{"formula": "bare TiN(100) slab", "case": "tricarbonyl(trimethylenemethane)ruthenium adsorbed on a full inhibitor layer of benzoic acid (bound by PhCOOH → C7H5O2* + ½ H2; 5.6 per nm²), less one molecule per cell,, A = 1.78 nm² per cell", "xc": "r2SCAN+rVV10", "remark": "not checked against measurements", "energy change on adsorption of the intact molecule (negative if bound) [eV]": -0.43}
{"formula": "pristine Cu(110)", "case": "reaction [C4H9S]* + MoCl5 → Cl* + [C4H9S]MoCl4 at a full inhibitor layer of butanethiol (bound by BuSH → C4H9S* + ½ H2; 5.6 per nm²), less one molecule per cell,, surface cell area 1.08 nm², p = 10 Pa", "xc": "transition-state theory on optB88-vdW//r2SCAN+rVV10", "remark": "not checked against measurements; from a constrained structure, not a true saddle; the adsorbed precursor is ionized, so this holds only at about one per cell; the top may be a constrained point on the way into the layer; with estimated vibrations", "log10 of the surface reaction rate constant relative to the adsorbed state, k in s⁻¹, T = 400 °C": 8.5}
{"formula": "Cp2MoH2-exposed amorphous HfO₂ (6.7 OH·nm⁻²) carrying O-MoH(C₅H₅)₂* from reaction with O-H*, with H₂ released", "case": "H2 adsorbed, A = 1.19 nm² per cell", "xc": "transition-state theory on optB88-vdW//r2SCAN+rVV10", "remark": "not checked against measurements; one patch of a glass that a learned potential made; the reference surface relaxed to a lower form", "log10 k_des (k_des in s⁻¹) for desorption of the intact molecule at 150 °C": 12.7, "log10 k_des (k_des in s⁻¹) for desorption of the intact molecule at 250 °C": 12.8, "log10 k_des (k_des in s⁻¹) for desorption of the intact molecule at 350 °C": 12.9, "log10 k_des (k_des in s⁻¹) for desorption of the intact molecule at 450 °C": 12.9}
{"formula": "pristine W(110)", "case": "tetrakis(dimethylamido)zirconium adsorbed on a full inhibitor layer of butanethiol (bound by BuSH → C4H9S* + ½ H2; 6.1 per nm²), surface cell area 1.48 nm², p = 10 Pa", "xc": "transition-state theory on r2SCAN+rVV10", "remark": "not checked against measurements; with estimated vibrations", "log10 of the equilibrium fractional coverage of the molecular (non-dissociated) precursor state at 250 °C, ignoring its reactions": -11.3}
{"formula": "pristine Mo(110)", "case": "reaction AlCl3 → AlCl* + Cl* + Cl* (in which further bonds part too), surface cell area 1.12 nm², p = 10 Pa", "xc": "transition-state theory on r2SCAN+rVV10", "remark": "this method missed its lab check on sticking probabilities; other bonds change too; the saddle may be that of another motion; with estimated vibrations", "log10(r_net / s⁻¹) per site at 150 °C, competing reactions neglected": 4.3, "log10(r_net / s⁻¹) per site at 250 °C, competing reactions neglected": 4.3, "log10(r_net / s⁻¹) per site at 350 °C, competing reactions neglected": 4.3, "log10(r_net / s⁻¹) per site at 450 °C, competing reactions neglected": 4.2}
{"formula": "model native oxide of Mo: a-MoO₃, 4.1 OH nm⁻²", "case": "H2O adsorbed on a full inhibitor layer of butylphosphonic acid (bound by BuPO3H2 + OH* → PC4H10O3* + H2O; 3.4 per nm²), surface cell area 1.46 nm², p = 10 Pa", "xc": "transition-state theory on ωB97M-V//r2SCAN+rVV10", "remark": "r2SCAN+rVV10 missed its lab check on layers' densities and losses; one patch of a glass that a learned potential made", "log10 of the equilibrium fractional coverage of the molecular (non-dissociated) precursor state at 250 °C, ignoring its reactions": -7.4}
{"formula": "amorphous SiO2 with 4.1 F per nm²", "case": "reaction F* + Hf(MeCp)2Me(OMe) → Me* + Hf(MeCp)2F(OMe) (Hf(MeCp)2Me(OMe) = methoxo(methyl)bis(methylcyclopentadienyl)hafnium), 1.45 nm² cell", "xc": "rev-vdW-DF2//r2SCAN+rVV10", "remark": "r2SCAN+rVV10 missed its lab check on barriers; a lower path may exist; one patch of a glass that a learned potential made; the slab has a lower form", "apparent barrier (transition state vs. separated reactants) [eV]": 0.41}
{"formula": "pristine Ru(0001)", "case": "reaction 2 PC8H18O3* → P2C16H34O5* + H2O* at a full inhibitor layer of octylphosphonic acid (bound by OctPO3H2 → PC8H18O3* + ½ H2; 5.7 per nm²), A = 1.57 nm² per cell", "xc": "optB88-vdW//r2SCAN+rVV10", "remark": "r2SCAN+rVV10 missed its lab check on layers' densities and losses; the reference surface relaxed to a lower form", "Ea [eV]": 1.69}
{"formula": "amorphous Al₂O₃ surface with an OH density of 7.2 nm⁻²", "case": "reaction O-H* + MoO2(acac)2 → O-MoO2(acac)* + Hacac (MoO2(acac)2 = bis(acetylacetonato)dioxomolybdenum) at a full inhibitor layer of aniline (bound by aniline + OH* → C6H6N* + H2O; 4.5 per nm²), less one molecule per cell,, A = 1.11 nm² per cell", "xc": "HSE06-D3(BJ)//r2SCAN+rVV10", "remark": "not checked against measurements; a higher saddle may lie on the way; one patch of a glass that a learned potential made; the slab has a lower form; the top may be a constrained point on the way into the layer", "apparent barrier (transition state vs. separated reactants) [eV]": 3.07}
{"formula": "clean NiSi(010) facet (space group No. 62 in the Pnma setting, shortest lattice vector b)", "case": "reaction Ru(tmm)(CO)3 → Ru(tmm)(CO)2* + CO* (Ru(tmm)(CO)3 = tricarbonyl(trimethylenemethane)ruthenium) at a full inhibitor layer of aniline (bound by aniline → C6H6N* + H*; 2.7 per nm²), less one molecule per cell,, surface cell area 1.13 nm², p = 10 Pa", "xc": "transition-state theory on rev-vdW-DF2//r2SCAN+rVV10", "remark": "not checked against measurements; from a constrained structure, not a true saddle; the product can fall back, so it assumes a further step that takes 1 s; the slab has a lower form; the top may be a constrained point on the way into the layer; with estimated vibrations", "log10(r_net / s⁻¹) per site at 150 °C, competing reactions neglected": -4.5}
{"formula": "non-crystalline Si₃N₄ with 4.3 surface NH₂ and 4.3 surface NH per square nanometer", "case": "reaction [C8H18O3P]* + Ru(tmm)(CO)3 → [C8H18O3P]Ru(tmm)(CO)2* + CO (Ru(tmm)(CO)3 = tricarbonyl(trimethylenemethane)ruthenium) at a full inhibitor layer of octylphosphonic acid (bound by OctPO3H2 + NH2* → PC8H18O3* + NH3; 4.3 per nm²), less one molecule per cell,, surface cell area 1.16 nm², p = 10 Pa", "xc": "transition-state theory on rev-vdW-DF2//r2SCAN+rVV10", "remark": "not checked against measurements; a lower path may exist; a structure isn't fully relaxed; energies may be too low, as the slab itself rearranged; from a constrained structure, not a true saddle; its edge-sharing tetrahedra may be unusually reactive; one patch of a glass that a learned potential made; the reference layer relaxed to a lower form; the slab has a lower form; with estimated vibrations", "Arrhenius activation energy for reaction from the adsorbed state (250 °C) [eV]": 5.30, "log10 of the surface reaction rate constant relative to the adsorbed state, k in s⁻¹, T = 250 °C": -37.6, "lg of the reactive collision probability at the surface at 250 °C": -50.2}